{"compound": "As1 Ge1 Te4 Zr4", "space_group": "P2/m", "method": "PBE", "net magnetic moment μ [μ_B/atom]": 0.00}
{"compound": "NaLuS2", "space_group": "R-3m", "method": "rev-vdW-DF2", "net magnetic moment μ [μ_B/atom]": 0.00}
{"compound": "manganese(II) telluride", "space_group": "P4/nmm", "method": "r²SCAN+rVV10", "net magnetic moment μ [μ_B/atom]": 0.00}
{"compound": "Al3 Co1 O6", "space_group": "R3", "method": "r2SCAN", "net magnetic moment μ [μ_B/atom]": 0.00}
{"compound": "Pb4 Pt1", "space_group": "P4/nbm", "method": "PBE", "net magnetic moment μ [μ_B/atom]": 0.00}
{"compound": "NaCa2TiO4", "space_group": "C2/c", "method": "r2SCAN", "net magnetic moment μ [μ_B/atom]": 0.00}
{"compound": "Cl2 H1 K1 Mn1", "space_group": "P4/mmm", "method": "r²SCAN+rVV10", "net magnetic moment μ [μ_B/atom]": 0.00}
{"compound": "Al3 Ce1 Pt2", "space_group": "P6/mmm", "method": "r2SCAN", "net magnetic moment μ [μ_B/atom]": 0.00}
{"compound": "B1 S1 Ti2", "space_group": "P-3m1", "method": "PBE", "net magnetic moment μ [μ_B/atom]": 0.00}
{"compound": "Co2V2O7", "space_group": "C2/c", "method": "r²SCAN+U", "net magnetic moment μ [μ_B/atom]": 0.00}
{"compound": "α-MoCl3", "space_group": "C2/m", "method": "r²SCAN+D4", "net magnetic moment μ [μ_B/atom]": 0.00}
{"compound": "Fe2 Li4 O9 Zr2", "space_group": "Cmmm", "method": "r²SCAN+U", "net magnetic moment μ [μ_B/atom]": 0.00}
{"compound": "As2 Cu3 Na3", "space_group": "R-3m", "method": "PBE", "net magnetic moment μ [μ_B/atom]": 0.00}
{"compound": "Na3SnF5", "space_group": "P2/m", "method": "r2SCAN", "net magnetic moment μ [μ_B/atom]": 0.00}
{"compound": "Ac4 Bi4 Cs1 La1 S2", "space_group": "P-3m1", "method": "optB86b-vdW", "net magnetic moment μ [μ_B/atom]": 0.00}
{"compound": "Be1 H3 Li1", "space_group": "R-3", "method": "r2SCAN", "net magnetic moment μ [μ_B/atom]": 0.00}